First-principles data

Formula; Space group; Case; Method; Remark; Result
perovskite BaTiO3:La,Al (6 La_Ba + 6 Al_Ti per 8 f.u.); -; one quasi-random cell, stress-free, space group Ama2, pseudocubic axes a ≤ b ≤ c; LDA; the same calculation in r2SCAN+rVV10 missed its lab check; "soft TO mode frequency for E ∥ a 168 cm-1; b-axis soft-mode frequency 173 cm-1; c-axis soft-mode frequency 173 cm-1; soft-mode fraction of the ionic dielectric constant along a 0.45; soft-mode fraction of the ionic dielectric constant along b 0.24; relative contribution of the soft mode to the lattice dielectric constant along c 0.24"
β-Si3N4(0001) with NH2 and NH coverages of 6.0 and 6.0 nm⁻²; -; etch step (*N)2(*NH)SiCl + HF(g) → (*N)2SiClF···*NH2 (HF adding across the Si-N back bond (to *NH)), 1.50 nm² cell; rev-vdW-DF2//r2SCAN+rVV10; not checked against measurements; pre-reaction adsorption energy (negative = favorable) -0.77 eV
first intermediate in the aqueous cleavage of the Zr-O bond of Zr(OH)3-OZr(OH)3 (a cluster model of ZrO2) by HF2⁻ with NH4⁺; -; "3 further explicit waters, etchant at 1 mol/L, its parts already together, a path on which the metal first binds the new group; at this point: with the bond whole and a new group other than water on the metal"; ωB97M-V/SMD//B3LYP-D4; -; "Wiberg bond index of the Zr–O bond to the leaving group 1.01; Zr-F Wiberg bond order (new bond) 0.62"
amorphous AlOF (a-AlOF); -; ligand transfer F* + NbCl5 → Cl* + NbFCl4, which hands Cl to a top Al atom (originally bonded to 4 F and 2 O), 1.39 nm² cell; transition-state theory on HSE06-D3(BJ)//r2SCAN+rVV10; "r2SCAN+rVV10 missed its lab check on barriers; a higher saddle may lie on the way; a lower path may exist; one site of one small amorphous model; the barrier may be largely the molecule's release from another site; the products lie above the transition state; the starting site has a lower form"; "log10 r (r in s⁻¹ per free site) from the gas phase at 1 Torr, 350 °C 0.6; log10 of the rate constant (s⁻¹) from the adsorbed state at 150 °C -4.8; log10 of the rate constant (s⁻¹) from the adsorbed state at 250 °C -1.5; log10 of the rate constant (s⁻¹) from the adsorbed state at 350 °C 0.7"
amorphous indium gallium zinc oxide with an atomic ratio of In:Ga:Zn = 3:2:1; -; "Zn atom (bonded to 4 O; to 5 O without the defect; 2.17 Å from the defect) at an O vacancy (charge +2; the missing O was bonded to 2 In, 1 Ga and 1 Zn; nearest metals Ga at 2.0 Å, In at 2.1 Å, Zn at 2.2 Å, In at 2.2 Å and In at 3.4 Å)"; r2SCAN; "such values missed their lab check; a learned potential made the glass"; "⁶⁷Zn NQCC (C_Q) 14.1 MHz; quadrupolar asymmetry 0.32"
the reaction CH2CHCH* → CHCHCH* + H* on Al-terminated NiAl(100); -; -; rev-vdW-DF2; -; "stretched C-H bond length in the TS geometry (bond breaking) 1.64 Å; ν_imag of the transition state (magnitude, slab frozen) 965 cm-1; net Bader charge of the adsorbate at the transition state -2.29 e; ZPE difference between transition state and initial state -0.15 eV"
corundum (aluminum oxide); -; Hf_Al-F_O pair, charge +1, spin 1/2, about C1 symmetry, nucleus: Al with 6 O at 1.84 to 2.00 Å, 3.61 Å from the atom with the most spin; HSE06; the isotropic part lacks core polarization; "smallest-magnitude principal value of the ²⁷Al hyperfine tensor 16.7 MHz; ²⁷Al principal hyperfine constant Aii (middle in magnitude) 16.9 MHz; ²⁷Al principal hyperfine constant Aii (largest in magnitude) 19.7 MHz"
zinc-blende SiGe; F-43m; Co on Si's site, an ordered alloy, charge 0, spin 1/2, about C3v symmetry, nucleus: Si with 4 Ge at 2.39 to 2.41 Å, 3.97 Å from the atom with the most spin, mean of 3 alike; r2SCAN on HSE06 geometries; may be spin-contaminated; spin-up minus spin-down electron count in the atom's Voronoi cell 0.017 electrons
Cl on O's site in amorphous Ga-Zn oxide (Ga:Zn = 2:1); -; at an O site originally bonded to Ga at 1.94 Å, Zn at 1.97 Å, Zn at 1.98 Å, Ga at 2.13 Å; DD-PBE0; "a learned potential made the glass; not checked against measurements; one site in one model"; (1−/1+) charge transition level below the CBM 0.31 eV
cubic BN (F-43m) doped with Ge on 6.25% of the N sites (5.3×10²¹ cm⁻³); -; periodic array of neutral dopants, at the undoped r2SCAN lattice, site symmetry -43m, no spin-orbit coupling; TASK on r2SCAN geometries; "not checked against measurements; another form is close in energy, and other methods may prefer it; its carriers are neither clearly free nor bound; the valence band edge is ill-defined"; "calculated average energy of the next-to-lowest majority-spin dopant-induced band in the gap, from the valence band edge 1.73 eV; calculated E_min − E_VBM of the second-lowest majority-spin impurity band in the gap 1.25 eV; calculated E_max of the second-lowest majority-spin gap-state band above the VB edge 2.22 eV; filled fraction of the second-lowest in-gap impurity band (majority spin) 99 %; on-site Ge contribution to the second-lowest majority-channel impurity band in the forbidden gap 34 %; projection of the second-lowest majority-spin in-gap impurity band onto the atoms adjacent to Ge 26 %"
Ta2C; P-3m1; Cr migration by the vacancy mechanism, on Ta's site, paired with a vacancy of Ta, rich limits set by the pure elements or spontaneous vacancies, ignoring other compounds; r2SCAN; "this method missed its lab check; diffusion in real samples may be far faster"; "Ta-rich activation energy for diffusion via equilibrium vacancies 8.42 eV; C-rich activation energy for diffusion via equilibrium vacancies 7.32 eV"
non-crystalline Ga-Zn oxide of metal composition Ga:Zn = 1:1; -; "O atom (of a hydroxyl; neighbours Ga at 1.98 Å (which has 5 O), Zn at 2.08 Å (5 O), Zn at 2.25 Å (5 O); H at 0.983 Å; 0.98 Å from the defect) at interstitial H (charge +1; as a hydroxyl; nearest metals Zn at 2.5 Å, Ga at 2.5 Å, Zn at 2.5 Å, Zn at 2.6 Å and Ga at 2.8 Å), 1 eV broadening, energy scale calibrated to ZnO's measured peak"; r2SCAN with half a core hole; "such values missed their lab check; a learned potential made the glass; includes a lasting rearrangement of the glass"; "rising-edge energy at 0.25 Mb in the O K-edge absorption spectrum 533.80 eV; O K-edge XAS intensity-weighted average energy (IWAE, 528–548 eV) 540.20 eV; energy of the 1st of 3 peaks in the oxygen K-edge X-ray absorption spectrum 535.8 eV; energy of the 2nd of 3 maxima in the oxygen K-edge X-ray absorption spectrum 540.5 eV; O K-edge XANES peak position (peak 3 of 3) 542.7 eV"
monoclinic ZrO2; P21/c; Ga on Zr's site next to Ga on Zr's site, charge -1, spin 1/2, about C1 symmetry, nucleus: O with 1 Ga at 1.91 Å and 2 Zr at 2.10 to 2.13 Å, 2.77 Å from the atom with the most spin; HSE06; this charge is never the stable one; "¹⁷O HFC principal value Aii (lowest in magnitude) 0.06 MHz; intermediate-magnitude principal value of the ¹⁷O hyperfine tensor 0.36 MHz; oxygen-17 hyperfine interaction tensor eigenvalue farthest from zero -9.99 MHz; core contribution to the ¹⁷O Fermi contact term 2.49 MHz"
Si(111) covered by 1 ML F (one per top Si atom); -; etch step ClF(g) → Cl (on the site's own Si) + F (on the site's own Si), with the surface's Si-Si (the named bond) and Si-F parted, and Si-F formed (the first reaction of ClF near the Si-Si back bond of (*Si)3SiF), 1.15 nm² cell; RPBE//r2SCAN+rVV10; "r2SCAN+rVV10 missed its lab check on barriers; another bond may react more easily"; "activation energy from the adsorbed state 0.54 eV; TS energy relative to separated reactants 0.82 eV; transition-state energy relative to the final state, ETS − EFS 3.53 eV; effective barrier, defined as the largest rise from any state to a later state 0.82 eV"
diamond-cubic Ge; Fd-3m; S on Ge's site next to Sb on Ge's site, at the measured lattice, charge +1, atom: Sb with 3 Ge at 2.61 to 2.62 Å and 1 S at 3.31 Å, part of the defect; PBEsol ΔSCF on r2SCAN geometries; "such values missed their lab check, which had only other elements; one k-point can split like atoms by about 0.3 eV"; Sb 3d core-level binding energy shift relative to substitutional Sb on the Ge site in charge state +1 -0.71 eV
interstitial H near the interface of amorphous SiO2 on β-Ga2O3(010); -; 0.6 Å into the amorphous SiO2 from interface 2, bonded to 1 O at charge +1, bonded to 1 Ga at charge -1, Fermi level at the VBM of β-Ga2O3, against H2 molecules; HISS; "one site in one model; not checked against measurements"; "formation energy for a defect charge of +1 -5.05 eV; formation energy for a defect charge of 0 2.13 eV; formation energy for a defect charge of -1 4.32 eV"